gaseous toluene⁺, doublet, cation of: toluene by ωB97X-D3(BJ) → Hirshfeld charge on the CH3 group 0.20 e, Hirshfeld charge on the C atom that bears no H 0.13 e, least positive Hirshfeld charge on one CH group 0.11 e, most positive Hirshfeld charge on one CH group 0.21 e, Hirshfeld spin population on the CH3 group 0.10, Hirshfeld spin population on the C atom that bears no H 0.30
gaseous MeSH⁺, doublet, cation of: methanethiol by ωB97X-D3(BJ) → Hirshfeld charge on the CH3 group 0.31 e, Hirshfeld charge on the SH group 0.69 e, Hirshfeld spin population on the CH3 group 0.13, Hirshfeld spin population on the SH group 0.87
gaseous EtCHO, name: propanal by ωB97X-D3(BJ) → Hirshfeld charge on the CH3 group 0.03 e, Hirshfeld charge on the CH2 group 0.03 e, Hirshfeld charge on the CH group 0.18 e, Hirshfeld charge on the O atom -0.24 e
gaseous EtNH2, name: ethylamine by ωB97X-D3(BJ) → Hirshfeld charge on the CH3 group -0.01 e, Hirshfeld charge on the CH2 group 0.05 e, Hirshfeld charge on the NH2 group -0.04 e
gaseous NEt, name: ethylnitrene by ωB97X-D3(BJ) → Hirshfeld charge on the CH3 group 0.04 e, Hirshfeld charge on the CH2 group 0.07 e, Hirshfeld charge on the N atom -0.11 e, Hirshfeld spin population on the CH3 group 0.08, Hirshfeld spin population on the CH2 group 0.24, Hirshfeld spin population on the N atom 1.68
gaseous C2H5F, name: fluoroethane by ωB97X-D3(BJ) → Hirshfeld charge on the CH3 group 0.03 e, Hirshfeld charge on the CH2 group 0.11 e, Hirshfeld charge on the F atom -0.13 e
gaseous EtCp⁺, triplet, cation of: ethylcyclopentadienyl radical by ωB97X-D3(BJ) (remark: a ground state's spin is unsure) → Hirshfeld charge on the CH3 group 0.08 e, Hirshfeld charge on the CH2 group 0.12 e, Hirshfeld charge on the C atom that bears no H 0.09 e, least positive Hirshfeld charge on one CH group 0.17 e, most positive Hirshfeld charge on one CH group 0.18 e, Hirshfeld spin population on the CH3 group 0.01